First-principles data

| Compound | Case | Theory | Total net spin on nitrogen atoms [electrons] | Total net spin on silicon atoms [electrons] |
|---|---|---|---|---|
| beta-trisilicon tetranitride | Si self-interstitial (Si_i), charge +1, spin 1/2, about S6 symmetry | r²SCAN on HSE06 geometries | 0.29 | 0.71 |